DFT results

According to rev-vdW-DF2, the conversion of NH3* and O* to NH2* and OH* on the mixed Mo–N termination of β-Mo2N(001) has a nitrogen-hydrogen distance in the activated complex (bond being broken) of 1.38 Å, a length of the forming H-O bond in the transition state of 1.16 Å, an imaginary frequency of the transition state (magnitude, rigid slab) of 836 cm^-1, a net Bader charge of the adsorbate at the transition state of -1.03 e and a ΔZPE‡ (forward) of -0.12 eV.
According to rev-vdW-DF2, H loss from (CH3)3CNH2* to give (CH3)3CNH* and H* on the N-terminated (10-11) facet of epsilon-TaN has a nitrogen-hydrogen distance in the activated complex (bond being broken) of 1.35 Å, an imaginary frequency of the transition state (magnitude, rigid slab) of 1357 cm^-1, a net Bader charge of the adsorbate at the transition state of -0.33 e and a ΔZPE‡ (forward) of -0.19 eV.
At the rev-vdW-DF2 level, the bond-breaking step that turns adsorbed Ti(NH3)Cl2 into adsorbed Ti(NH2)Cl2 plus hydrogen adatom on N/Ti-terminated TiN(100) shows a nitrogen-hydrogen distance in the activated complex (bond being broken) of 1.34 Å, an imaginary frequency of the transition state (magnitude, rigid slab) of 1333 cm^-1, a net Bader charge of the adsorbate at the transition state of 0.05 e and a ΔZPE‡ (forward) of -0.15 eV.